1. Ba₂TlNbO₆ (barium thallium niobium oxide) (I4/m): HSE computed VBM–CBM gap 3.64 eV
2. PbCdSTe (R3m): N12-SX computed VBM–CBM gap 1.13 eV
3. Hf₂Ru₃N₅ (hafnium ruthenium nitride) (I4/mmm), fixed Hf₂Ti₃N₅ cell: GGA-PBEsol computed VBM–CBM gap 0.00 eV
4. FeKO₆I (P312), at 5 GPa: HSE computed VBM–CBM gap 3.09 eV